crystal	system	method	remark	result
fluorinated (-111) facet of m-HfO₂ (θ_F = 18.3 nm⁻²)	O atom (bonded to C; one of 5 alike) of intact adsorbed Mo(CO)6, coverage 0.76 × 10¹⁴ cm⁻²	r²SCAN ΔSCF on r²SCAN+rVV10 geometries	not checked against measurements; the surface is metastable, as it has a lower form; a bond of the surface opens	core-level O 1s binding-energy shift (relative to O bonded to C in gaseous hexacarbonylmolybdenum) -0.11 eV; initial-state part of the O 1s shift (relative to O bonded to C in gaseous hexacarbonylmolybdenum) 0.63 eV; final-state (screening) part of the O 1s shift (relative to O bonded to C in gaseous hexacarbonylmolybdenum) -0.74 eV
formation of CuHCl₂ from CuCl and HCl by gas-phase oxidative addition	-	ωB97M-V//ωB97X-D3(BJ)	-	Eckart transmission coefficient κ at 100 °C (highest TS, triplet pathway) 1.4; Eckart transmission coefficient κ at 200 °C (highest TS, triplet pathway) 1.2; Eckart transmission coefficient κ at 300 °C (highest TS, triplet pathway) 1.1; Eckart transmission coefficient κ at 400 °C (highest TS, triplet pathway) 1.1
a-SiO₂ slab with 4.1 surface OH per nm²	reaction O-H* + HfCp(OMe)3 → O-Hf(OMe)3* + CpH (HfCp(OMe)3 = (cyclopentadienyl)trimethoxohafnium), supercell area of 1.45 nm²	HSE06-D3(BJ)//r²SCAN+rVV10	r2SCAN+rVV10 missed its lab check on barriers; one patch of a glass that a learned potential made; the adsorbed and transition states count from slightly different forms of the surface; the reference surface relaxed to a lower form; the slab has a lower form	barrier height measured from the adsorbed state 1.33 eV
removal of one hydrogen atom from an isolated GeH(OH)₃ molecule to leave Ge(OH)₃	-	CCSD(T)//ωB97X-D3(BJ)	not checked against measurements	bond strength (BDE, 0 K) 3.60 eV
hydrogen interstitial (H_i) in a-In-Ga-Zn-O with In:Ga:Zn = 2:1:3	EF at the CBM, referenced to ½H₂	HISS	a learned potential made the glass; not checked against measurements; some of its traps are shallow in r2SCAN, and may ionise in a larger cell	σ of the defect formation energy E^f over all sampled sites for q = -1 0.40 eV
fluorinated wurtzite ZnO(10-10), with 11.9 F per nm²	band of the Zn-F stretch of F bonded to two Zn (mixed with the antisymmetric Zn-F stretch of F bonded to two Zn; antisymmetric Zn-F stretch of F bonded to three Zn; one mode per cell), simulation cell of 1.3 nm²	rev-vdW-DF2	not checked against measurements	infrared intensity I⊥ (per cell, field perpendicular to the surface plane) 0.0 km/mol
Sb adatom on Ru(0001)	-	RPBE	not checked against measurements	ΔE_ads from the free atom (negative = exothermic) -3.932 eV
SiFCH₃ adsorbed on the Ni/Si-terminated NiSi(111) surface	-	optB88-vdW//rev-vdW-DF2	the same calculation in rev-vdW-DF2 missed its lab check	formation energy relative to CH₄(g), SiH₄(g), HF(g) and H₂(g) -1.85 eV
hydrogen-covered 4H-SiC(000-1)	reaction SiH2(g) + H* → SiH3* (insertion in a surface bond) at a surface C atom, surface supercell of 0.98 nm²	r²SCAN+rVV10	-	Bader net atomic charge on the reacting C atom, transition state -2.35 e; Bader net atomic charge on the reacting H atom, transition state -0.34 e; Bader net atomic charge on the reacting Si atom, transition state 1.84 e
the aqueous cleavage of the Si-N bond of Si(NHSiH3)2(OH)-NHSiH3 (a cluster model of silicon nitride) by HCl	3 further explicit waters, etchant at 1 mol/L, its parts already together, associative path	ωB97M-V/SMD//B3LYP-D4	this method missed its lab check; ωB97M-V's Si-N barriers are far below those from measured etch rates	gas-phase ΔEel part of the activation Gibbs energy at 25 °C -82.2 kJ mol⁻¹; contribution of implicit solvation to the free energy of activation at 25 °C 63.8 kJ mol⁻¹; ZPE contribution to ΔG‡ at 25 °C 10.0 kJ mol⁻¹; ΔH_therm contribution to ΔG‡(25 °C) 3.1 kJ mol⁻¹; entropic barrier −TΔS‡ at 25 °C 47.6 kJ mol⁻¹
surface reaction cyclo[C(CHCH)CHCHCHCH](ads) → cyclo[C(CHC)CHCHCHCH](ads) + H(ads) on Ni(111)	-	RPBE//rev-vdW-DF2	-	activation energy (Ea) relative to the adsorbed reactant state 0.64 eV
prereactive complex in the gas-phase abstraction reaction of Al(CH₃)₃ with OH forming Al(CH₂)(CH₃)₂ and H₂O	2S+1 = 2	PW6B95-D3(BJ)//ωB97X-D3(BJ)	not checked against measurements	H_rel (298 K, separated reactants as zero) -221.2 kJ mol⁻¹
second intermediate in the aqueous cleavage of the Si-O bond of Si(OSi(OH)3)(OH)2-OSi(OH)3 (a cluster model of SiO2) by HF2⁻	3 further explicit waters, etchant at 1 mol/L, associative path; at this point: adduct	B3LYP-D4/C-PCM	-	Si–O_LG distance (LG: leaving group) 1.919 Å; length of the new Si-F bond 1.694 Å; entering group–reaction centre–leaving group bond angle 177 °
amorphous InGaZnO4 of low density (5.24 g/cm³)	Ga atom (neighbours O at 1.86, 1.88 and 1.88 Å; H at 1.57 Å; nearest metal Zn at 2.96 Å; 1.57 Å from the defect) at an O vacancy holding one H (charge 0; as H on metal; the missing O was bonded to 2 Ga and 2 Zn; nearest metals Ga at 1.7 Å, Zn at 2.5 Å, Ga at 2.9 Å, In at 3.3 Å and Zn at 3.5 Å)	HSE06 on r²SCAN geometries	a learned potential made the glass; this form is never the stable one in HSE06	Ns↑ − Ns↓ in the atom's PAW sphere 0.003 electrons; p contribution to the atom's net spin in its projector augmented-wave (PAW) sphere 0.004 electrons; d-orbital spin population in the atom's PAW sphere 0.001 electrons
regular Ge-O bond near the interface of GeO2 on Ge(001)	1.4 Å into the amorphous GeO2 from interface 1, total charge 0, reaction: Ge-O + HF → Ge-F + H-O	r²SCAN+rVV10	one path at one site in one model; may include a change elsewhere in the stack; the bonds that change differ from those named; the reactants have a lower arrangement; not checked against measurements	reaction energy -0.11 eV
hexagonal lanthanum oxide	complex of N substituting for O and an O-site vacancy, net charge +1, two O sites with O–La bond lengths of 2.37–2.45 Å (×4) and 2.73 Å (×6) respectively	DFT-r2SCAN	such values missed their lab check, which had only other elements	initial-state La 3d core-level binding-energy shift relative to the perfect crystal, averaged over 2 atoms 2.1 Å from the defect center -0.17 eV; initial-state shift in La 3d core-electron binding energy (ΔCEBE) from its perfect-crystal value, for a single atom 2.9 Å from the defect center -0.18 eV; lanthanum 3d initial-state core-level shift (CLS) in binding energy with respect to the pristine crystal, for the one atom with the lower value among 2 inequivalent types 3.4 Å from the center of the defect -0.01 eV; initial-state La 3d core-level shift (CLS, binding-energy scale) from pristine bulk for one atom in the shell 3.4 Å from the defect center, higher in value of the shell's 2 site classes 0.12 eV; initial-state shift in La 3d core-electron binding energy (ΔCEBE) from its perfect-crystal value, for a single atom 3.8 Å from the defect center -0.09 eV; initial-state La 3d core-level binding-energy shift relative to the perfect crystal, averaged over 2 atoms 4.1 Å from the defect center 0.03 eV